{"compound": "CuAgBiO4", "space_group": "P-1", "method": "DFT-r2SCAN", "net magnetization [Bohr magnetons per atom]": 0.12}